First-principles data

crystal  theory  result
gaseous Sc(SiH3)Cl2  PBE0-D3(BJ)  central-atom-to-ligand Sc-Si distance 2.713 angstrom; central-atom-to-ligand Sc-Cl distance 2.269 angstrom; IAO partial charge of the central Sc atom 1.28 e; Bader charge of the central Sc atom 1.89 e
gas-phase silylation ScCp3 + SiH4 → Sc(SiH3)Cp2 + CpH  ωB97X-D3(BJ)  new Sc–Si bond length in the first product 2.69 angstrom; Mayer bond order of the first product's new scandium–silicon bond 0.87; charge on Sc in the first product from Hirshfeld population analysis 0.39 e; length of the newly formed H–C bond in the second product 1.11 angstrom; second-product Mayer bond order for the newly created H–C bond 0.92